Computed values

SrYAgTe₂Se (space group Cmcm) was studied in HSE06, where its calculated minimum direct band gap equals 1.94 eV, its calculated band gap in the presence of spin-orbit coupling equals 1.37 eV and its calculated direct band gap with SOC equals 1.79 eV.
Within r2SCAN, Fe₄Co (space group C2/m) is found to have a Fe 3d PDOS per atom integrated over occupied states of 6.8, a centroid of the occupied Fe 3d PDOS (E_F = 0) of -2.43 eV, a Co 3d PDOS per atom integrated over occupied states of 7.7 and a centroid of the occupied Co 3d PDOS (E_F = 0) of -2.73 eV.